Computed values

Pt$_{3}$Co(100) slab (I4/mmm), slab thickness = 3.8 Å by GGA-PBEsol → workfunction 5.56 eV
InZn$_{2}$Ba$_{4}$ (R-3m) by vdW-DF → density of states within about 0.2 eV of the Fermi energy 0.751 states/eV per atom
Fe$_{2}$SrP$_{2}$(101) slab (I4/mmm), slab thickness = 3.6 Å by DFT-LDA → density of states within about 0.2 eV of the Fermi energy 0.891 states/eV per atom, spin polarization P close to the Fermi level -71.38 %, maximum site-projected spin moment 1.697 μ_B
Al$_{2}$SrTe$_{4}$(101) slab (P4/nbm), slab thickness = 7.7 Å by r²SCAN → theoretical bandgap energy 2.13 eV